{"compound": "(C4H6O4)(CH4ON2)", "space_group": "C2/c, monoclinic", "method": "HSE06 hybrid DFT", "calculated least direct gap [eV]": 6.57}
{"compound": "BaSiP2", "space_group": "I-42d", "method": "HSE06 hybrid DFT", "calculated least direct gap [eV]": 1.52, "density [g/cm³]": 3.84, "energy above competing phases [meV/atom]": 43}
{"compound": "MgZn2P2", "space_group": "P-3m1", "method": "HSE06 hybrid DFT", "calculated least direct gap [eV]": 2.15}
{"compound": "MgSnF6", "space_group": "R-3", "method": "HSE06 hybrid DFT", "calculated least direct gap [eV]": 7.80}